Calculated properties

Formula	Case	Theory	Remark	Result
one S atom on free-standing monolayer h-BN with a four-atom hole (one B and its three neighbours)	-	RPBE-D3(0) on r²SCAN+rVV10 geometries	r2SCAN+rVV10 missed the one such barrier measured; bonds of the sheet break open; partly strain, at r2SCAN+rVV10's lattice constant	ΔE from the free atom to the saddle point for through-sheet diffusion -4.33 eV; saddle-point energy for passage through the sheet, relative to the pristine-sheet adatom -3.61 eV
one Pt atom on free-standing pristine monolayer 1H-WSe2, at 4% biaxial tension	-	rev-vdW-DF2 on r²SCAN+rVV10 geometries	the same calculation in r2SCAN+rVV10 missed its lab check; the top is a crossing of two electronic states	energy at the top of the pass-through barrier, relative to the atom far from the sheet -1.90 eV
one Se atom on free-standing graphene with a four-atom hole (one C and its three neighbours)	-	r²SCAN+rVV10	not checked against measurements; roughly relaxed, and needn't be a minimum or a saddle	constrained energy at the widest channel's bottleneck relative to the free atom -1.25 eV
Nb single atom on a free-standing 1H-MoSe2 monolayer with a single O-for-Se substitution in the top Se layer	-	RPBE on r²SCAN+rVV10 geometries	the same calculation in r2SCAN+rVV10 missed its lab check; the highest hop lies on one face, not in the crossing	energy at the top of the pass-through barrier, relative to the atom far from the sheet -1.47 eV; saddle-point energy for permeation through the sheet, relative to an adatom on the pristine sheet 0.23 eV
one chlorine atom on suspended monolayer 1H-MoS2 with a single top-side sulfur vacancy	-	HSE06-D3(BJ) on r²SCAN+rVV10 geometries	r2SCAN+rVV10 missed the one such barrier measured; bonds of the sheet break open; new bonds form within the sheet; the guest pulls one of the sheet's atoms from its place; partly strain, at r2SCAN+rVV10's lattice constant	ΔE from the free atom to the saddle point for through-sheet diffusion 2.87 eV; energy relative to ½ Cl2 at the transition state for passing through 4.19 eV; saddle-point energy for passage through the sheet, relative to the pristine-sheet adatom 3.67 eV
Zr (single atom) / free-standing pristine 1L 1T-PtS2	-	rev-vdW-DF2 on r²SCAN+rVV10 geometries	the same calculation in r2SCAN+rVV10 missed its lab check; may not be converged	energy at the top of the pass-through barrier, relative to the atom far from the sheet -5.30 eV
single Sc atom on freestanding InSe monolayer with one Se vacancy in the top Se layer	-	rev-vdW-DF2 on r²SCAN+rVV10 geometries	the same calculation in r2SCAN+rVV10 missed its lab check	energy at the top of the pass-through barrier, relative to the atom far from the sheet -2.78 eV; saddle-point energy for permeation through the sheet, relative to an adatom on the pristine sheet 0.45 eV
one Sc atom on free-standing monolayer 1T-PtSe2 with two Se vacancies, one in each face and as close as they can be	-	r²SCAN+rVV10	this method missed its lab check; may not be converged	energy at the top of the pass-through barrier, relative to the atom far from the sheet -6.25 eV; ETS for penetration vs. bulk Sc -2.05 eV; saddle-point energy for permeation through the sheet, relative to an adatom on the pristine sheet -1.79 eV
one S atom on free-standing graphene with a six-atom hole (one ring) whose 6 rim atoms each carry one F	-	HSE06-D3(BJ) on r²SCAN+rVV10 geometries	r2SCAN+rVV10 missed the one such barrier measured; partly strain, at r2SCAN+rVV10's lattice constant	ΔE from the free atom to the saddle point for through-sheet diffusion 1.07 eV; saddle-point energy for passage through the sheet, relative to the pristine-sheet adatom 1.61 eV
single Nb atom on freestanding 1T-SnS2 monolayer with two S vacancies at nearest sites on opposite faces	-	RPBE on r²SCAN+rVV10 geometries	the same calculation in r2SCAN+rVV10 missed its lab check	energy at the top of the pass-through barrier, relative to the atom far from the sheet -4.94 eV; saddle-point energy for permeation through the sheet, relative to an adatom on the pristine sheet 0.22 eV
one B atom on free-standing monolayer h-BN with a 21.8° tilt boundary of pentagons and heptagons, with B-B bonds	the relaxed defect's two sides differ, and one is called the upper	RPBE-D3(0) on r²SCAN+rVV10 geometries	r2SCAN+rVV10 missed the one such barrier measured; bonds of the sheet break open; the top is no saddle, but the path's highest minimum; changing places with one of the sheet's atoms may be far easier; partly strain, at r2SCAN+rVV10's lattice constant	ΔE from the free atom to the saddle point for through-sheet diffusion -1.95 eV; saddle-point energy for passage through the sheet, relative to the pristine-sheet adatom -1.38 eV
single Sc atom on freestanding GaSe monolayer with one Se vacancy in the top Se layer	-	rev-vdW-DF2 on r²SCAN+rVV10 geometries	the same calculation in r2SCAN+rVV10 missed its lab check; may not be converged	energy at the top of the pass-through barrier, relative to the atom far from the sheet -2.81 eV; saddle-point energy for permeation through the sheet, relative to an adatom on the pristine sheet -0.25 eV